When CO adsorbed on O-precovered (17.0 nm⁻²) Si-terminated Mo₃Si(110) (in-plane cell area 1.35 nm²) is calculated with optB88-vdW//rev-vdW-DF2 (remark: the same calculation in rev-vdW-DF2 missed its lab check on clean surfaces; the surface itself rearranges; the layer rearranges into a lower form than its reference; the search may have missed a lower arrangement of the layer; may include a further rebuilding of the surface), the binding energy to the surface (negative if bound) is -0.84 eV and the adsorption energy relative to that on the clean surface (positive = destabilized) is 0.81 eV. We ran PBEsol on grain boundary diffusion of Sn along the Σ5 (210)[001] symmetric tilt grain boundary in fcc Ir (remark: the same calculation in r2SCAN missed its lab check) and found that its segregation energy referenced to the solute's lowest-energy site in bulk Ir (negative values favor segregation) is -1.10 eV. We ran r²SCAN on a Zn atom (bonded to 4 O; 3.08 Å from the defect) at interstitial H (charge -1; as a hydroxyl; nearest metals Ga at 2.4 Å, In at 2.5 Å, Ga at 2.5 Å, Zn at 2.6 Å and Zn at 2.6 Å) in amorphous mixed oxide of indium, gallium and zinc in the atomic proportions 5:1:6 (remark: not checked against measurements; a learned potential made the glass; it may ionize in a larger cell; metals trap two of the electrons, and in HSE06 such forms are almost never as stable as charge +1; includes a lasting rearrangement of the glass; without the cell's charged background, about 0.2 eV higher per unit of positive charge; with the core hole its sign may differ) and found that its Zn 1s XPS binding energy shift (initial-state approximation) referenced to the mean of all Zn sites in the defect-free film is -0.23 eV and its Zn 1s BE shift (initial state only, same atom, defective minus pristine) is -0.20 eV. We ran r²SCAN molecular dynamics on one impact of a neutral 15 eV Ar atom on bare Ru(0001) slab (projectile launched perpendicular to the surface, aimed to miss top-layer ruthenium by 0.77 Å and ruthenium 2.0 Å deep by 1.30 Å, 0 K substrate, depths taken from the highest host atom, negative above it) (remark: one trajectory, not a mean) and found that its shortest projectile–atom distance in the 64.8 fs snapshot is 2.45 Å, its shortest projectile–atom distance in the 76.3 fs snapshot is 2.89 Å, its shortest projectile–atom distance in the 87.5 fs snapshot is 3.40 Å, its shortest projectile–atom distance in the 109.7 fs snapshot is 4.11 Å and its shortest projectile–atom distance in the 120.8 fs snapshot is 4.53 Å. We ran r²SCAN on r²SCAN+rVV10 geometries on a Hf atom (in C2H3Cl2HfO2; bonded to 2 O and 2 Cl, and to 2 O of the surface) of the adsorbed product of the step O-HfCl3* + AcOH → O-HfCl2(OAc)* + HCl (earlier: HfCl4 binds at O-H and loses Cl as HCl) on α-cristobalite SiO₂ (101) with silanol number αOH = 4.9 nm⁻² (single silanols) (coverage = 0.61/nm2) (remark: the product may have lower forms) and found that its ground-state partial charge on Hf from Bader analysis is 2.56 e, its Hf Bader charge (core-hole state, incl. hole charge) is 2.64 e and its screening electrons gained by the adsorbate with the core hole (Bader count, which overstates charge transfer) is 0.29. We ran optB88-vdW//rev-vdW-DF2 on SiH3SiH2SiH2 adsorbed on Ni-terminated δ-Ni2Si(100) (axes b < a < c) precovered with 22.9 Ni per nm² (in-plane cell area 1.05 nm²) (remark: the same calculation in rev-vdW-DF2 missed its lab check on clean surfaces) and found that its ΔE_form (ref. SiH₄(g) and H₂(g)) is -2.61 eV. When the cleavage of the Mo–O bond by H₃PO₄ in water for the MoO₂(OH)-OMoO₂OH cluster model of MoO₃ (microsolvated with 1 extra explicit H₂O, c(etchant) = 1 mol L⁻¹, new group adds to the metal first) is calculated with ωB97M-V/SMD//B3LYP-D4 (remark: this method missed its lab check; the metal has fewer neighbors than in many solids, so may react far more easily than its film; the metal may hold too few waters; ωB97M-V's barriers on metals are below measured ones; forms with a further bridge, which can be much lower, were left out), the Gibbs free energy barrier at 25 °C (largest rise from the reactants or any preceding minimum) is 40.4 kJ mol⁻¹ and the decadic logarithm of the Eyring–Polanyi rate per bond in s⁻¹ at 25 °C with etchant at 1 mol dm⁻³ is 5.7. We ran BEEF-vdW on rev-vdW-DF2 geometries on an ordered monolayer of the phosphonic acid C6H6F9O3P (R-PO(OH)2 → RPO3H* + ½ H2, R = 1H,1H,2H,2H-perfluorohexyl) on (111) face of bare gold (Γ = 2.75 molecules nm⁻², 1/cell) (remark: not checked against measurements; without the herringbone reconstruction) and found that its average reaction energy per adsorbate (uncoated surface and gas as reference, negative = favourable) is -0.47 eV and its substrate work function before coating is 5.37 eV.